Simulation summary

InGaZnO4 in the amorphous state, O atom (bonded to 2 In, 1 Ga and 1 Zn; 2.84 Å from the defect) at an O vacancy holding one H (charge -1; as H on metal; the missing O was bonded to 3 In and 1 Zn; nearest metals In at 2.1 Å, Zn at 2.3 Å, In at 2.5 Å, In at 2.8 Å and Ga at 3.0 Å) / LAK on r2SCAN geometries (remark: such values missed their lab check; a learned potential made the glass; it may ionize in a larger cell; metals trap two of the electrons, and in HSE06 such forms are almost never as stable as charge +1; includes a lasting rearrangement of the glass) / quadrupole coupling C_Q of ¹⁷O 2.13 MHz